Calculated properties

compound & symmetry & case & method & result \\
\hline
YMn₂SnSi & I4mm & +2% strain along the [110] axis, no transverse cell relaxation & DFT-PBEsol & magnetic moment per atom 0.0 μB/atom \\
A15 Ti$_3$Ir & No. 223 & ε_[001] = -1%, uniaxial & HSEsol & electronic density of states near the Fermi level (within about 0.2 eV) 0.779 states/eV per atom; energy difference ΔE with respect to the unstrained lattice -0.743 meV/atom; axial stress under uniaxial loading (tensile positive) 1.203 GPa \\